Computed values

RPBE run on YNbO4 in P2/c, (001) facet, 7.9 Å slab finished: EA = 3.25 eV
SCAN run on BeZnSe2 in I-42d finished: computed band-gap energy = 2.94 eV